SnAlCu6 in Pmm2; r2SCAN meta-GGA; 300 K resistivity of 8-nm-wide square nanowires calculated with the r²SCAN functional: 13.4 μΩ-cm
BePd2Li in Fm-3m; r2SCAN meta-GGA; 300 K resistivity of 8-nm-wide square nanowires calculated with the r²SCAN functional: 25.4 μΩ-cm
Co2LuB2 in I4/mmm; r2SCAN meta-GGA; 300 K resistivity of 8-nm-wide square nanowires calculated with the r²SCAN functional: 21.5 μΩ-cm
Cu2La2I in P63/mmc; r2SCAN meta-GGA; 300 K resistivity of 8-nm-wide square nanowires calculated with the r²SCAN functional: 75.9 μΩ-cm
AlZnNiSc in F-43m; r2SCAN meta-GGA; 300 K resistivity of 8-nm-wide square nanowires calculated with the r²SCAN functional: 34.9 μΩ-cm
AlCuLi2Si2 in P-4m2; r2SCAN meta-GGA; 300 K resistivity of 8-nm-wide square nanowires calculated with the r²SCAN functional: 24.5 μΩ-cm
Pd2CaB2C in I4/mmm; r2SCAN meta-GGA; 300 K resistivity of 8-nm-wide square nanowires calculated with the r²SCAN functional: 52.2 μΩ-cm
AlScSi in Cmcm; r2SCAN meta-GGA; 300 K resistivity of 8-nm-wide square nanowires calculated with the r²SCAN functional: 24.9 μΩ-cm
Ac4Sb3Br in Pm-3m; r2SCAN meta-GGA; 300 K resistivity of 8-nm-wide square nanowires calculated with the r²SCAN functional: 65.4 μΩ-cm
Al5RhTh3 in P-62m; r2SCAN meta-GGA; 300 K resistivity of 8-nm-wide square nanowires calculated with the r²SCAN functional: 46.8 μΩ-cm
Cs2Au in I4/mmm; r2SCAN meta-GGA; 300 K resistivity of 8-nm-wide square nanowires calculated with the r²SCAN functional: 80.8 μΩ-cm
NiBe2Zn in Fm-3m; r2SCAN meta-GGA; 300 K resistivity of 8-nm-wide square nanowires calculated with the r²SCAN functional: 13.3 μΩ-cm